Computed values

Formula; Symmetry; System; Theory; Result
ZrPd2O6; P-31m; -0.5% uniaxial strain along [1-100]; SevenNet-l3i5 (machine-learned potential); "strain energy per atom 0.172 meV per atom; σ (uniaxial, tension positive) -0.927 GPa"
monoclinic Cu2GeS3; Cc; +0.75% biaxial strain in the (001) plane; r2SCAN; "strain energy per atom 1.076 meV per atom; average of the two in-plane principal stresses (tension taken as positive) 1.248 GPa"
MoN2; P6_3/mmc; +2.4% uniaxial strain along [1-100], other dimensions held; r2SCAN; "strain energy per atom 8.835 meV per atom; σ (uniaxial, tension positive) 12.20 GPa"
Sr3CaO4; Pm-3m; +1% uniaxial strain along [001], other dimensions held; r2SCAN; "strain energy per atom 0.702 meV per atom; σ (uniaxial, tension positive) 1.820 GPa"